Calculated properties

When La₅Ag₄Sn (P4/mmm) (at the lattice parameters of La₅Ag₄Al) is calculated with r²SCAN, the density of states within about 0.2 eV of the Fermi level is 0.934 states/eV per atom.
When YbPd₂ (Fd3̄m) is calculated with LDA, the density of states within about 0.2 eV of the Fermi level is 0.633 states/eV per atom.
When Fe₂Sn (P3̄m1) is calculated with LDA+SOC, the density of states within about 0.2 eV of the Fermi level is 0.849 states/eV per atom, the largest spin moment on one atom is 2.263 μB and the largest orbital moment on one atom, in size is 0.069 μB.
We ran r²SCAN+D4 on SrAuAs (P6̄m2) (pressure: 0.5 GPa) and found that its density of states within about 0.2 eV of the Fermi level is 0.056 states/eV per atom.
When FeCo2Ge (P4/mmm) is calculated with vdW-DF, the density of states within about 0.2 eV of the Fermi level is 0.790 states/eV per atom, the mean Fermi velocity is 2.549 10⁵ m/s, the spin polarisation near the Fermi level is -54.59 % and the largest spin moment on one atom is 2.674 μB.
We ran SCAN on TaW₂Ge (Ama2) and found that its density of states within about 0.2 eV of the Fermi level is 0.394 states/eV per atom.
When ReMn₂Ga (Fm3̄m) is calculated with r²SCAN (remark: doubtful: the average over energy may be far from the value at the Fermi level itself, and can even change the other way), the density of states within about 0.2 eV of the Fermi level is 0.518 states/eV per atom.
We ran HSEsol on LuNb₂Al₄ (I4/mmm) and found that its density of states within about 0.2 eV of the Fermi level is 0.305 states/eV per atom, its shear modulus (Hill average) is 90.83 GPa, its Young's modulus (Hill average) is 220.7 GPa, its elastic constant C11 is 223.9 GPa, its elastic constant C12 is 99.15 GPa and its elastic constant C13 is 64.33 GPa.
We ran HSE on Ba2RuMgN (P4/mmm) and found that its density of states within about 0.2 eV of the Fermi level is 0.500 states/eV per atom, its shear modulus (Hill average) is 28.43 GPa, its Young's modulus (Hill average) is 72.41 GPa, its elastic constant C11 is 88.59 GPa, its elastic constant C12 is 5.49 GPa and its elastic constant C13 is 25.68 GPa.
When TaMnCu₆ (P4/mmm) (at the lattice parameters of TaMnNi₆) is calculated with GGA-PBEsol, the density of states within about 0.2 eV of the Fermi level is 1.003 states/eV per atom, the spin polarisation near the Fermi level is -34.48 %, the largest spin moment on one atom is 3.387 μB and the orbital moment of the most magnetic element is 0.012 μB.
When YNi₂Mg₃ (P6/mmm) is calculated with optB86b-vdW, the density of states within about 0.2 eV of the Fermi level is 0.617 states/eV per atom.
When Li₈Zn (I4/mmm) is calculated with AM05 (remark: doubtful: the k-mesh, or the interpolation on it, may be too coarse), the density of states within about 0.2 eV of the Fermi level is 0.415 states/eV per atom.
When Fe7Si (I4/mmm) is calculated with HSE03, the density of states within about 0.2 eV of the Fermi level is 0.327 states/eV per atom, the spin polarisation near the Fermi level is -26.03 % and the largest spin moment on one atom is 2.856 μB.
We ran HSEsol on Y3Pd2In3 (P-62m) (-2.4% biaxial strain in the (0001) plane) (remark: doubtful) and found that its density of states within about 0.2 eV of the Fermi level is 0.487 states/eV per atom and its energy relative to the unstrained cell is 11.84 meV/atom.
We ran LDA on CsFeSb (P4/nmm) (pressure: 8 GPa) and found that its density of states within about 0.2 eV of the Fermi level is 1.039 states/eV per atom and its largest spin moment on one atom is 1.270 μB.
We ran r²SCAN on ordered Sc₂AgIn₀.₅Al₀.₅ (R3̄m) and found that its density of states within about 0.2 eV of the Fermi level is 0.658 states/eV per atom.
When ordered WSi₁.₅Ge₀.₅ (Amm2) (-2.4% uniaxial deformation along [100]) is calculated with BLYP, the density of states within about 0.2 eV of the Fermi level is 0.115 states/eV per atom.
When Y2CoPdC (P4/mmm) (-1% biaxial strain in the (001) plane) is calculated with HSE, the density of states within about 0.2 eV of the Fermi level is 0.338 states/eV per atom.
We ran GGA-PBEsol on Pd4Ag5 (C2/m) (+1.5% biaxial strain in the (001) plane) and found that its density of states within about 0.2 eV of the Fermi level is 0.383 states/eV per atom, its energy relative to the unstrained cell is 3.784 meV/atom and its mean in-plane stress, positive in tension is 2.494 GPa.
When ε-Ti₂N (strained +3% in shear between [110] and [001]) is calculated with r²SCAN-L, the density of states within about 0.2 eV of the Fermi level is 0.481 states/eV per atom.
When CoAgCu₃ (R3m) ((0001) plane strained biaxially by -3%) is calculated with BEEF-vdW, the density of states within about 0.2 eV of the Fermi level is 0.529 states/eV per atom, the spin polarisation near the Fermi level is -44.16 %, the largest spin moment on one atom is 1.698 μB, the energy relative to the unstrained cell is 22.51 meV/atom and the mean in-plane stress, positive in tension is -9.490 GPa.
When Ti₂CSn (P6₃/mmc) (at the lattice parameters of Ti₂CGe) is calculated with vdW-DF-cx, the density of states within about 0.2 eV of the Fermi level is 0.400 states/eV per atom.
We ran AM05 on Mo₄TaN₄ (I4/m) and found that its density of states within about 0.2 eV of the Fermi level is 0.326 states/eV per atom.
When Ir₃Te₄ (R3̄m) is calculated with r²SCAN+rVV10, the density of states within about 0.2 eV of the Fermi level is 0.847 states/eV per atom.